CdCuGe2P4 (I-4) by PBEsol => density of states within about 0.2 eV of the Fermi level 0.452 states/eV per atom
HfVS4 (P2/m) by BEEF-vdW (remark: doubtful: it relaxed to a cell whose proportions differ from the given one's by over 8%) => density of states within about 0.2 eV of the Fermi level 0.465 states/eV per atom, spin polarisation near the Fermi level 96.36 %, largest spin moment on one atom 1.113 μB
rhombohedral PdCo$_{3}$GeSi$_{3}$ (No. 146) by r2SCAN => density of states within about 0.2 eV of the Fermi level 0.423 states/eV per atom
SrYAg2 (P4/mmm) by PBEsol+SOC (remark: doubtful: the average over energy may be far from the value at the Fermi level itself, and can even change the other way) => density of states within about 0.2 eV of the Fermi level 0.795 states/eV per atom
orthorhombic AgCuAu$_{2}$ (No. 25) by HSE06 => density of states within about 0.2 eV of the Fermi level 0.207 states/eV per atom, mean Fermi velocity 12.92 10⁵ m/s
cubic ScTiFe$_{4}$ (No. 216) by LDA+SOC (remark: doubtful) => density of states within about 0.2 eV of the Fermi level 0.969 states/eV per atom, largest spin moment on one atom 1.671 μB, largest orbital moment on one atom, in size 0.041 μB
tetragonal Ta$_{8}$Hg (No. 139) by r2SCAN => density of states within about 0.2 eV of the Fermi level 0.752 states/eV per atom
rutile tungsten dioxide (No. 136), +1% (100) biaxial strain, out-of-plane dimension fixed by HSEsol+SOC => density of states within about 0.2 eV of the Fermi level 0.171 states/eV per atom
MgCuO2 (Cmme), -3% uniaxial strain along [010] by rev-vdW-DF2 => density of states within about 0.2 eV of the Fermi level 0.246 states/eV per atom
Sc3GeO (Pm-3m) by WC => density of states within about 0.2 eV of the Fermi level 0.928 states/eV per atom
B1 scandium monoselenide, +1.5% (110) biaxial strain, out-of-plane dimension fixed by LDA => density of states within about 0.2 eV of the Fermi level 0.587 states/eV per atom, mean Fermi velocity 6.696 10⁵ m/s, energy relative to the unstrained cell 6.038 meV/atom, mean in-plane stress, positive in tension 3.221 GPa
rhombohedral Mo$_{2}$Cr$_{3}$Fe (No. 166), under an applied pressure of 4 GPa by r2SCAN => density of states within about 0.2 eV of the Fermi level 1.330 states/eV per atom
tetragonal YCu$_{4}$Ga$_{2}$ (No. 139), lattice fixed to that of YCu$_{4}$Al$_{2}$ by HSE03 => density of states within about 0.2 eV of the Fermi level 0.263 states/eV per atom
W (Pm-3n) by PBEsol (remark: doubtful) => density of states within about 0.2 eV of the Fermi level 0.363 states/eV per atom
Mo4W3Al (Pmmm), on the lattice of Ta4W3Al by r2SCAN+SOC => density of states within about 0.2 eV of the Fermi level 0.783 states/eV per atom
MgPd2Zn (Cmmm) by HSE06 => density of states within about 0.2 eV of the Fermi level 0.219 states/eV per atom, mean Fermi velocity 10.31 10⁵ m/s
hexagonal YCu$_{2}$Zn$_{3}$ (No. 191) by WC => density of states within about 0.2 eV of the Fermi level 0.473 states/eV per atom
hexagonal PbAgBi (No. 186), lattice fixed to that of CdAgBi by r2SCAN => density of states within about 0.2 eV of the Fermi level 0.319 states/eV per atom
monoclinic BaN$_{2}$ (barium pernitride) (No. 15) by r2SCAN-L => density of states within about 0.2 eV of the Fermi level 0.515 states/eV per atom
trigonal Sc$_{2}$Ir$_{3}$Zn (No. 164) by HISS+SOC => density of states within about 0.2 eV of the Fermi level 0.243 states/eV per atom
rock salt hafnium carbide (No. 225), +3% (111) biaxial strain, out-of-plane dimension fixed by LDA+SOC => density of states within about 0.2 eV of the Fermi level 0.151 states/eV per atom, mean Fermi velocity 5.459 10⁵ m/s
monoclinic Cu$_{2}$GaAl (No. 12) by HSE06 => density of states within about 0.2 eV of the Fermi level 0.236 states/eV per atom, mean Fermi velocity 11.00 10⁵ m/s, shear modulus (Hill average) 19.43 GPa, Young's modulus (Hill average) 54.68 GPa, Poisson's ratio (Hill average) 0.407, longitudinal speed of sound in a polycrystal 4.295 km/s
tetragonal YAg$_{2}$Ga$_{2}$ (No. 139) by HSE06 => density of states within about 0.2 eV of the Fermi level 0.407 states/eV per atom, shear modulus (Hill average) 27.57 GPa, Young's modulus (Hill average) 74.63 GPa, elastic constant C11 104.8 GPa, elastic constant C12 73.54 GPa, elastic constant C13 73.29 GPa
cubic PdZn$_{2}$ (No. 225), lattice fixed to that of PdAl$_{2}$ by LDA => density of states within about 0.2 eV of the Fermi level 0.309 states/eV per atom, mean Fermi velocity 10.88 10⁵ m/s
Pt6AuMn (Fm-3m) by r2SCAN (remark: not the ground state; doubtful) => density of states within about 0.2 eV of the Fermi level 0.840 states/eV per atom
orthorhombic TaPd$_{2}$ (No. 71), +3.6% (001) biaxial strain, out-of-plane dimension fixed by PBEsol (remark: doubtful: the average over energy may be far from the value at the Fermi level itself, and can even change the other way) => density of states within about 0.2 eV of the Fermi level 0.639 states/eV per atom
hexagonal Sc$_{2}$SbBi (No. 194), under an applied pressure of 4 GPa by r2SCAN => density of states within about 0.2 eV of the Fermi level 0.187 states/eV per atom
hexagonal Sc$_{4}$GaC$_{2}$Sb (No. 187) by WC (remark: doubtful: the average over energy may be far from the value at the Fermi level itself, and can even change the other way) => density of states within about 0.2 eV of the Fermi level 0.382 states/eV per atom
orthorhombic Fe$_{5}$Ga (No. 65), under biaxial strain of -0.8% in the (001) plane by HSE06 => density of states within about 0.2 eV of the Fermi level 0.295 states/eV per atom, spin polarisation near the Fermi level -27.94 %, largest spin moment on one atom 3.072 μB, energy relative to the unstrained cell 0.847 meV/atom, mean in-plane stress, positive in tension -1.089 GPa
CuSbF6 (R-3) by PBEsol => density of states within about 0.2 eV of the Fermi level 0.327 states/eV per atom, spin polarisation near the Fermi level -56.79 %, largest spin moment on one atom 0.124 μB
Zr2AlC (P63/mmc), on the lattice of Ti2AlC by PBEsol => density of states within about 0.2 eV of the Fermi level 0.734 states/eV per atom
AuSnSb (P3m1), at 1.5 GPa by r2SCAN => density of states within about 0.2 eV of the Fermi level 0.417 states/eV per atom, mean Fermi velocity 11.72 10⁵ m/s